monoclinic CrON (C2/m, No. 12) | r2SCAN meta-GGA | root-mean-square displacement of chromium atoms along a at 298 K 0.047 Å | rms displacement u<sub>rms</sub> of Cr along [010] at T = 298 K 0.052 Å | square root of the c-axis mean-square displacement (MSD) of Cr at 298 K 0.047 Å | root-mean-square displacement of oxygen atoms along a at 298 K 0.061 Å | rms displacement u<sub>rms</sub> of O along [010] at T = 298 K 0.067 Å | square root of the c-axis mean-square displacement (MSD) of O at 298 K 0.057 Å
monoclinic BaBi<sub>2</sub>B<sub>4</sub>O<sub>10</sub> (P2<sub>1</sub>/c, No. 14) | r2SCAN meta-GGA | highest infrared-active longitudinal optical mode frequency 1392 cm⁻¹
ZnHfN2 (P3m1), holes | HSE06+SOC | S (900 K, doping 1e+18 cm⁻³) 664 μV/K | S (900 K, doping 1e+19 cm⁻³) 466 μV/K | S (900 K, doping 1e+20 cm⁻³) 280 μV/K | S (900 K, doping 1e+21 cm⁻³) 142 μV/K
hexagonal Ba<sub>4</sub>OBr<sub>6</sub> (P6<sub>3</sub>mc, No. 186) | r2SCAN and r2SCAN+rVV10 (remark: signs depend on the cell's orientation) | Pockels tensor component r<sub>13</sub> -0.65 pm/V | Pockels tensor component r<sub>51</sub> -0.49 pm/V | Pockels tensor component r<sub>33</sub> 0.00 pm/V